Computed values

Crystal & System & Method & Remark & Ionisation energy I measured to the upper of the slab's two vacuum levels [eV] & Ionization potential (IP) at the face with the lower vacuum level [eV] & Electron affinity of the surface with the higher vacuum level [eV] & Electron affinity of the surface with the lower vacuum level [eV] & Calculated band gap (counting any surface states) [eV] \\
\hline
a free-standing (211) film of 5 cation layers cut from antipolar orthorhombic (Pbca) HfO2 & indexed on a 10.0 × 5.2 × 5.0 Å cell, at +3% biaxial strain, bare & r²SCAN+rVV10 & not checked against measurements; the k-mesh can miss a band edge & 6.97 & 6.26 & 2.99 & 2.28 & 4.0 \\